First-principles data

PBE+D3(BJ) run on Li2SO [#186] finished: volume per atom = 11.9 Å³/atom
r2SCAN+D3(BJ)-ATM run on Ti3MoSi2C6 [C2], (100) surface, 4.8 Å film finished: work function = 4.24 eV
DFT (r2SCAN) run on HfZrO4 [I41/a], (110) surface, 3.6 Å film finished: average nearest-neighbor distance ⟨dNN⟩ = 1.985 Å, vertical distance between the film's topmost and bottommost nuclei = 1.922 Å, shortest interatomic distance = 1.982 Å
DFT (PBE) run on AlCu [#12] finished: volume per atom = 13.8 Å³/atom
DFT (PBE) run on Cd2SSe (11-20) [#166], 7.9 Å thin film finished: E_vac − E_VBM = 5.19 eV
DFT (PBE) run on InAl2P3, slab model of the (010) surface, ~12 Å thick ({110} of the parent cubic lattice), outermost P replaced by As finished: E_vac − E_VBM = 5.29 eV
PET-MAD-S 1.6 (machine-learned potential) run on InGaTe5 (100) [#82], 7.9 Å thin film finished: surface energy σ = 0.19 J m⁻²
DFT (PBEsol) run on NaFe4Sb12 [Im-3], Ni substituting for Fe, 12.5% Ni finished: DOS near EF (about ±0.4 eV) = 0.655 states/eV per atom, spin polarization near the Fermi level = -44.87 %, total magnetic moment per cell = 3.91 μ_B, largest local magnetic moment (spin contribution) = 0.758 μ_B